Calculated properties

Calculations on a neutral Se vacancy (next to 3 Sn) in a sheet of TaSn2Se6 (27-atom cell, from the pure elements) with r2SCAN yield a formation energy E_f of 1.0 eV. Calculations on a neutral V_Pt center (site 3 of 4) in Pt9AlSn2 (P4/mmm) (24-atom cell, chemical potentials of the pure elements) with LDA (remark: doubtful: it includes the strain energy of another functional's geometry) yield a formation energy E_f of 1.4 eV. With HSE06, we obtain for a neutral Si vacancy (site 4 of 5) in Ge9Si5 (Cm) (42-atom cell, Si-rich) (remark: doubtful: it includes the strain energy of another functional's geometry) a formation energy E_f of 3.9 eV. Calculations on a neutral V_Ni center (site 2 of 2) in Pd2Ni3GeSi3 (Amm2) (36-atom cell, chemical potentials of the pure elements) with PET-OMat-S (machine-learned potential) yield a formation energy E_f of 1.1 eV. With HSE06, we obtain for a neutral F vacancy in Rb2NaVF6 (Fm-3m) (30-atom cell, from the pure elements) (remark: doubtful: it includes the strain energy of another functional's geometry) a formation energy E_f of 6.0 eV. Calculations on a neutral V_O center (site 3 of 4) in Mg6CdZnO8 (C2/m) (32-atom cell, chemical potentials of the pure elements) with SevenNet-l3i5 (machine-learned potential) yield a formation energy E_f of 4.3 eV. With MACE-MPA-0 (machine-learned potential), we obtain for a neutral V_Ni center (site 3 of 3) in Fe2PtPdNi8 (P4/mmm) (48-atom cell, chemical potentials of the pure elements) a formation energy E_f of 1.5 eV. With PBEsol, we obtain for a neutral V_Au center (next to 2 Au, 4 Mg and 6 Pd) in Mg2Pd5Au5 (C2/m) (36-atom cell, chemical potentials of the pure elements) a formation energy E_f of 1.6 eV. With r2SCAN, we obtain for a neutral Cu_La center in LaCu2GaSn (P4/nmm) (30-atom cell, chemical potentials of the pure elements) a formation energy E_f of 4.2 eV. Calculations on a neutral V_Pt center (site 2 of 4) in Hf2Pt9Sb (P4/mmm) (24-atom cell, chemical potentials of the pure elements) with PET-OMAD-S (machine-learned potential) yield a formation energy E_f of 2.2 eV. Calculations on a neutral V_Fe center in FePt3 (P6_3/mmc) (supercell size: 24 atoms, chemical potential limit: Pt-rich) with HSE06 (remark: doubtful: it includes the strain energy of another functional's geometry) yield a formation energy E_f of 1.2 eV. Calculations on a neutral V_Sc center in ScAu4 (C2/m) (supercell size: 30 atoms, chemical potential limit: Sc-rich) with PBEsol yield a formation energy E_f of 3.9 eV. With r2SCAN+rVV10, we obtain for a neutral V_O center (next to 1 Mo and 1 Ti) in Ba3Ti2MoO9 (P-3m1) (30-atom cell, chemical potentials of the pure elements) a formation energy E_f of 6.3 eV. Calculations on a neutral V_Rb center in tetragonal Rb2TeI6 (36-atom cell, chemical potentials of the pure elements) with PET-OMat-S (machine-learned potential) yield a formation energy E_f of 3.4 eV. Calculations on a neutral Al-on-In antisite (site 4 of 4) in In4GaAl2As7 (R3m) (42-atom cell, from the pure elements) with LDA (remark: doubtful: it includes the strain energy of another functional's geometry) yield a formation energy E_f of -0.5 eV. With MACE-MPA-0 (machine-learned potential), we obtain for a neutral Sr-on-Rh antisite (site 3 of 3) in Sr2YRh4Sb3 (P-4m2) (30-atom cell, from the pure elements) a formation energy E_f of 2.9 eV.